We ran rev-vdW-DF2//r2SCAN+rVV10 on the reaction O-H* + O-Si(nPr)(OMe)2* → (O)2Si(nPr)(OMe)* + MeOH (later ligand exchange; following O-H* + Si(nPr)(OMe)3 → O-Si(nPr)(OMe)2* + MeOH; the grafted Si is bonded to one O of the surface) on amorphous SiO2 with 4.1 OH per nm² (1.45 nm² cell) (remark: r2SCAN+rVV10 missed its lab check on barriers; one patch of a glass that a learned potential made; the saddle covers only part of the step) and found that its activation barrier is 1.20 eV and its reverse barrier (from the adsorbed products) is 0.83 eV.